At the BEEF-vdW on rev-vdW-DF2 geometries level, an ordered monolayer of the phosphonic acid C10H6F17O3P (R-PO(OH)2 → RPO3H* + ½ H2, R = 1H,1H,2H,2H-perfluorodecyl) on clean Cu(111) (coverage 3.64 molecules nm⁻², 2 per surface cell) (remark: this kind of calculation missed its lab check; such changes were mostly too negative) shows a coating-induced work function change of 0.67 eV.